{"compound": "the gas-phase reaction Al(CH3CH(CH2)CH3)2F → Al(CH3CH(CH2)CH3)F + CH3CH(CH2)CH3", "method": "r2SCAN-D4//PBE0-D3(BJ)", "remark": "not checked against measurements", "reaction enthalpy at 298 K [kJ/mol]": 299.9}
{"compound": "the gas-phase reaction Hf(CH3)2Cp2 + cyclo[OSiH2OSiH2OSiH2] → Hf(OSiH2OSiH2OSiH2CH3)(CH3)Cp2", "system": "second reactant: a molecular model of a siloxane ring of three Si; surface modeled: silica", "method": "r2SCAN-D4//ωB97X-D3(BJ)", "remark": "not checked against measurements", "reaction enthalpy at 298 K [kJ/mol]": -108.7}
{"compound": "gas-phase reaction Ru(EtCp)2 + H2O → Ru(EtCp)(OH) + EtCpH", "method": "ωB97M(2)//PBE0-D3(BJ)", "remark": "not checked against measurements", "reaction enthalpy at 298 K [kJ/mol]": 295.1}
{"compound": "gas-phase reaction TaMe5 + H2O → TaMe4(OH) + CH4", "method": "ωB97M-V//PBE0-D3(BJ)", "remark": "not checked against measurements", "reaction enthalpy at 298 K [kJ/mol]": -171.0, "Gibbs energy of reaction at 298 K and 1 bar [kJ/mol]": -173, "Gibbs energy of reaction at 500 K and 1 bar [kJ/mol]": -173, "Gibbs energy of reaction at 700 K and 1 bar [kJ/mol]": -173}
{"compound": "the gas-phase ligand exchange MoO2Br2 + Al(N(CH3)2)3 → MoO2(N(CH3)2)Br + Al(N(CH3)2)2Br", "method": "r2SCAN-D4//ωB97X-D3(BJ)", "remark": "not checked against measurements", "reaction enthalpy at 298 K [kJ/mol]": -68.1}
{"compound": "the gas-phase reaction Al(CH2CHCH2)(CH3)2 → Al(CH3)2 + CH2CHCH2", "method": "ωB97M-V//PBE0-D3(BJ)", "remark": "not checked against measurements", "reaction enthalpy at 298 K [kJ/mol]": 298.0}
{"compound": "the gas-phase protolysis SiCl4 + (CH3)3CNH2 → SiCl3NHC(CH3)3 + HCl", "method": "PBE0-D3(BJ)//ωB97X-D3(BJ)", "reaction enthalpy at 298 K [kJ/mol]": 10.0}
{"compound": "the gas-phase reaction Ru(Me-amd)2(CO)2 → RuH(Me-amd)(CO)2 + CH3NC(CH3)NCH2", "system": "Me-amd: N,N'-dimethylacetamidinate", "method": "PBE0-D3(BJ)", "remark": "not checked against measurements", "reaction enthalpy at 298 K [kJ/mol]": 201.2, "reaction entropy at 298 K and 1 bar [J/(mol K)]": 204}
{"compound": "the gas-phase ligand exchange SiCl4 + SiH2I2 → SiCl3I + SiH2ClI", "method": "ωB97M-V//ωB97X-D3(BJ)", "remark": "not checked against measurements", "reaction enthalpy at 298 K [kJ/mol]": 6.4, "Gibbs energy of reaction at 100 °C and 1 bar [kJ/mol]": -0.6, "Gibbs energy of reaction at 200 °C and 1 bar [kJ/mol]": -2.4, "Gibbs energy of reaction at 300 °C and 1 bar [kJ/mol]": -4.3, "Gibbs energy of reaction at 400 °C and 1 bar [kJ/mol]": -6.1}
{"compound": "gas-phase reaction MoOF2 → MoOF + F", "method": "RPBE//PBE0-D3(BJ)", "reaction enthalpy at 298 K [kJ/mol]": 537.6}
{"compound": "the gas-phase reaction Zr(NMe2)3(NEt2) → Zr(NHEt)(NMe2)3 + C2H4", "method": "ωB97M-V//PBE0-D3(BJ)", "remark": "not checked against measurements", "reaction enthalpy at 298 K [kJ/mol]": 82.9, "Gibbs energy of reaction at 298 K and 1 bar [kJ/mol]": 30, "Gibbs energy of reaction at 500 K and 1 bar [kJ/mol]": -6, "Gibbs energy of reaction at 700 K and 1 bar [kJ/mol]": -42}
{"compound": "gas-phase reaction InMe2(NEt2) → InMe2(NHEt) + C2H4", "method": "ωB97M-V//PBE0-D3(BJ)", "remark": "not checked against measurements", "reaction enthalpy at 298 K [kJ/mol]": 73.3, "Gibbs energy of reaction at 298 K and 1 bar [kJ/mol]": 22, "Gibbs energy of reaction at 500 K and 1 bar [kJ/mol]": -15, "Gibbs energy of reaction at 700 K and 1 bar [kJ/mol]": -51}
{"compound": "the gas-phase protolysis AlF3 + CH3CH(CH3)OH → Al(CH3CH(CH3)O)F2 + HF", "method": "PBE0-D3(BJ)//ωB97X-D3(BJ)", "reaction enthalpy at 298 K [kJ/mol]": 36.2}
{"compound": "protonolysis reaction IrF6(g) + HI(g) → IrF5I(g) + HF(g)", "method": "ωB97M-V//ωB97X-D3(BJ)", "remark": "this method missed its lab check on transition metals' reaction enthalpies; strong spin-orbit coupling is left out", "reaction enthalpy at 298 K [kJ/mol]": -72.1, "Gibbs energy of reaction at 100 °C and 1 bar [kJ/mol]": -81.8, "Gibbs energy of reaction at 200 °C and 1 bar [kJ/mol]": -84.2, "Gibbs energy of reaction at 300 °C and 1 bar [kJ/mol]": -86.7, "Gibbs energy of reaction at 400 °C and 1 bar [kJ/mol]": -89.1}
{"compound": "the gas-phase reaction Ge(nPr)Cl3 → GeHCl3 + propene", "method": "r2SCAN-D4//PBE0-D3(BJ)", "remark": "not checked against measurements", "reaction enthalpy at 298 K [kJ/mol]": 134.5}
{"compound": "gas-phase reaction CH3CH(CH3)CH3 → CH3C(CH3)CH3 + H", "method": "r2SCAN-D4//PBE0-D3(BJ)", "remark": "not checked against measurements", "reaction enthalpy at 298 K [kJ/mol]": 374.7}
{"compound": "gas-phase H2O activation by Co(CO)3 through oxidative addition to yield CoH(OH)(CO)3", "method": "r2SCAN-D4//ωB97X-D3(BJ)", "remark": "the same calculation in ωB97M-V missed its lab check on transition metals' reaction enthalpies", "reaction enthalpy at 298 K [kJ/mol]": 18.5}
{"compound": "gas-phase reaction Al(iPr-amd)3 + H2O → Al(OH)(iPr-amd)2 + HiPr-amd", "system": "iPr-amd: N,N'-diisopropylacetamidinato", "method": "ωB97M-V//PBE0-D3(BJ)", "remark": "not checked against measurements", "reaction enthalpy at 298 K [kJ/mol]": 4.4, "Gibbs energy of reaction at 298 K and 1 bar [kJ/mol]": -23, "Gibbs energy of reaction at 500 K and 1 bar [kJ/mol]": -40, "Gibbs energy of reaction at 700 K and 1 bar [kJ/mol]": -57}
{"compound": "gas-phase formation of HfHI3 and SiH3SiH2I from HfI4 and Si2H6 via ligand exchange", "method": "r2SCAN-D4//ωB97X-D3(BJ)", "remark": "not checked against measurements", "reaction enthalpy at 298 K [kJ/mol]": 113.5}
{"compound": "gas-phase reaction Pt(CH3)2(CO)2 → Pt(CO)2 + C2H6", "method": "optB88-vdW//PBE0-D3(BJ)", "remark": "not checked against measurements", "reaction enthalpy at 298 K [kJ/mol]": -15.7}
{"compound": "the gas-phase reaction CHCCHCHCHO → CHCCHCHCO + H", "method": "r2SCAN-D4//PBE0-D3(BJ)", "reaction enthalpy at 298 K [kJ/mol]": 317.2}
{"compound": "gas-phase reaction AlH(CH3)I → Al(CH3) + HI", "method": "r2SCAN+rVV10//PBE0-D3(BJ)", "remark": "the same calculation in ωB97M-V missed its lab check", "reaction enthalpy at 298 K [kJ/mol]": 279.4}
{"compound": "gas-phase CH3CH2I activation by Ni(CO)3 through oxidative addition to yield Ni(C2H5)I(CO)3", "method": "PBE0-D3(BJ)//ωB97X-D3(BJ)", "remark": "the same calculation in ωB97M-V missed its lab check on transition metals' reaction enthalpies; the path may end in a higher isomer of the product", "reaction enthalpy at 298 K [kJ/mol]": -6.9}
{"compound": "the gas-phase abstraction Nb((CH3)3CN)(N(CH3)2)3 + H → Nb((CH3)3CN)(CH3NCH2)(N(CH3)2)2 + H2", "method": "r2SCAN-D4//ωB97X-D3(BJ)", "remark": "the same calculation in ωB97M-V missed its lab check on transition metals' reaction enthalpies", "reaction enthalpy at 298 K [kJ/mol]": -76.3}
{"compound": "gas-phase reaction Al(CH2CHCH2)(C2H5)2 → Al(C2H5)2 + CH2CHCH2", "method": "PBE0-D3(BJ)", "remark": "not checked against measurements", "reaction enthalpy at 298 K [kJ/mol]": 277.9, "reaction entropy at 298 K and 1 bar [J/(mol K)]": 181}
{"compound": "gas-phase reaction AlCl2F → AlCl2 + F", "method": "r2SCAN+rVV10//PBE0-D3(BJ)", "remark": "not checked against measurements", "reaction enthalpy at 298 K [kJ/mol]": 632.5}
{"compound": "gas-phase reaction CH2CHCCH → CH2CCCH + H", "method": "r2SCAN+rVV10//PBE0-D3(BJ)", "reaction enthalpy at 298 K [kJ/mol]": 379.3}
{"compound": "the gas-phase oxidative addition Pt(CH3)2(CO)2 + HCl → PtH(CH3)2Cl(CO)2", "method": "r2SCAN-D4//ωB97X-D3(BJ)", "remark": "the same calculation in ωB97M-V missed its lab check on transition metals' reaction enthalpies; the path may end in a higher isomer of the product", "reaction enthalpy at 298 K [kJ/mol]": 15.8}
{"compound": "the gas-phase reaction SiMe(NMe2)3 + H2O → SiMe(NMe2)2(OH) + HNMe2", "method": "ωB97M(2)//PBE0-D3(BJ)", "remark": "not checked against measurements", "reaction enthalpy at 298 K [kJ/mol]": -43.0}
{"compound": "gas-phase reaction HCHO → HCO + H", "method": "PBE0-D3(BJ)", "remark": "not checked against measurements", "reaction enthalpy at 298 K [kJ/mol]": 356.3, "reaction entropy at 298 K and 1 bar [J/(mol K)]": 120}
{"compound": "the gas-phase reaction AlMe2(O2CH) → AlHMe2 + CO2", "method": "ωB97M(2)//PBE0-D3(BJ)", "remark": "not checked against measurements", "reaction enthalpy at 298 K [kJ/mol]": 181.7}
{"compound": "gas-phase reaction BHF2 → BF2 + H", "method": "ωB97M-V//PBE0-D3(BJ)", "remark": "not checked against measurements", "reaction enthalpy at 298 K [kJ/mol]": 458.3}